A (0 0 1)-oriented surface of Lu2TiO5 (lutetium titanium oxide) (space group Pnma) (terminated by O over Lu, from the bulk band edges) was studied in r²SCAN, where its electron affinity equals 2.57 eV.
Within r²SCAN, a (01-12)-oriented surface of NaSr3TaO6 (sodium strontium tantalum oxide) (space group R-3c) (terminated by a half-occupied layer of NaSr over O) is found to have an outer atoms move out from slab middle (Na) of 0.04 Å and an outer atoms move out from slab middle (Sr) of -0.32 Å.
A (1 0 0)-oriented surface of BaMgGe (barium magnesium germanide) (space group P4/nmm) (terminated by BaMgGe over BaMgGe) was studied in r²SCAN, where its work function equals 2.62 eV.
Within r2SCAN+rVV10, a (1 1 0)-oriented surface of Ba2ZnSb2 (barium zinc antimonide) (space group Ibam) (terminated by Ba over Sb, from the bulk band edges) is found to have an electron affinity of 2.06 eV.